Calculated properties

Compound & System & Method & Remark & net Bader charge of the boron atom under attack [e] & QTAIM charge of the leaving C atom [e] & net Bader charge on the reacting molecule's Br [e] & Transferred-H Bader charge [e] \\
\hline
amorphous SiBCN with 8 at.% H (Si$_{28}$B$_{24}$N$_{54}$C$_8$H$_{10}$ model) & reaction B-C + HBr → B-Br + H-C of one molecule with one B-C bond, at one 1.55 Å bond picked as typical, with the attacked B bonded to 2 N and 1 C, and the leaving C to 2 B and 2 Si at angles of 99°, 111° and 118° to the bond, in the product & r2SCAN+rVV10 & the glass is a bond-switching model; the molecule splits at another bond first & 2.12 & -2.12 & -0.62 & 0.00 \\